Simulation summary

When LaTi6N9 (lanthanum titanium nitride) (P-31m) is calculated with r²SCAN, the shear modulus is 90 GPa and the Young's modulus is 230 GPa.
We ran r2SCANh on KPbBiTeO6 (P21) and found that its volume is 15.0 Å³ per atom.
When KTaSiO5 (P-1) (no spin) is calculated with r²SCAN, the calculated band gap is 4.13 eV.
When the (01-15) facet of intermetallic Ni3Ga3Al (R3m) is calculated with RPBE, the adsorption energy of H by RPBE is -0.23 eV.
When intermetallic LaNiIr (Imma) is calculated with r²SCAN, the density is 12.26 g/cm³, the energy above competing phases is 5 meV/atom, the cohesive energy is 5.80 eV/atom and the states at Fermi level is 0.67 per eV per atom.
We ran r2SCAN+U on Ca3VO4 (Cmmm) and found that its volume is 12.7 Å³ per atom.
When Sr7HgTa32O88 (C2) is calculated with r²SCAN, the density is 7.91 g/cm³, the energy above competing phases is 4 meV/atom and the cohesive energy is 7.20 eV/atom.
We ran r2SCAN+rVV10, with faces that a learned potential relaxed and DFT didn't on RbAl3Sn2As6 (rubidium aluminum tin arsenide) (I-4m2) and found that its formation energy of a 5 nm particle, from slabs that a learned potential relaxed and DFT didn't is -0.270 eV per atom.
When boron incorporated on the silicon sublattice (B_Si) in PtSbSiS4Br3 (P-1) is calculated with the study of a defect (r2SCAN+rVV10, against HSE06's band edges), the defect's formation energy in mid-gap, under the growth that favours it is 1.86 eV.
When the (100) facet of NaY2Rh2O7 (sodium yttrium rhodium oxide) (Cmc2_1) is calculated with the study of a molecule's splitting in DFT (r2SCAN, on a path from the gas that only a learned potential relaxed) (remark: on (100)), the barrier to splitting gaseous H2O in r2SCAN is 0.00 eV.
We ran r2SCAN+rVV10 on Cs10Ge4Te3 (P-42m) and found that its formation energy is -0.78 eV per atom.
When Y2BiGaO7 (P-1) is calculated with r²SCAN, the bulk modulus is 122 GPa.
When the (10-12) facet of LaTiTaO6 (lanthanum titanium tantalum oxide) (P-31m) is calculated with r²SCAN, the surface energy is 0.82 J/m².
When HfSeS (F-43m) is calculated with r2SCAN+rVV10, the bulk modulus is 48 GPa.
When the (110) facet of SrSiP2 (I-42d) is calculated with r²SCAN, the surface energy is 0.65 J/m².
When Sc2SbSe (Pnma) is calculated with r²SCAN, the elongation of the equilibrium shape is 1.08, the flatness of the equilibrium shape is 1.03, the share of the equilibrium shape on its main form of face is 30 %, the mean surface energy of the equilibrium shape is 0.84 J/m², the formation energy of a 5 nm particle is -1.338 eV per atom and the sphericity of the equilibrium shape is 0.95.
When the (001) facet of LiMnSe2 (lithium manganese selenide) (I-42d) is calculated with r²SCAN, the surface energy is 0.37 J/m².
When intermetallic LiMg3Pt2Ga2 (P3m1) is calculated with r²SCAN, the density is 7.36 g/cm³, the energy above competing phases is 13 meV/atom, the cohesive energy is 3.67 eV/atom and the states at Fermi level is 0.44 per eV per atom.
We ran r²SCAN on Ca2PbZrO6 (R3) and found that its bulk modulus is 126 GPa.
We ran r²SCAN on NaCaLaWO6 (P21) and found that its density is 5.95 g/cm³ and its cohesive energy is 6.18 eV/atom.
When the (110) facet of yttrium platinum antimonide (YPtSb) (F-43m) is calculated with r2SCAN+rVV10, the surface energy is 1.45 J/m².
We ran r2SCAN+rVV10 on GaAlS3 (gallium aluminum sulfide) (Cmc2_1) and found that its barrier to sliding is 3.61 meV/Å².
When BaSrAlTaO6 (P4/nmm) is calculated with r²SCAN, the shear modulus is 111 GPa and the Young's modulus is 276 GPa.
When K2HgSnS4 (potassium mercury tin sulfide) (I-42m) (compare: mixture) is calculated with RPBE against the same mixture relaxed again, the energy in RPBE above the mixture of its competing phases is 15 meV per atom.